Computed values

Formula & Method & Energy from the start [eV] \\
\hline
Si: silicon with 2 B and 1 N added, and 2 Si removed, in charge state −1, structure 167e0f & PBEsol & -2.15 \\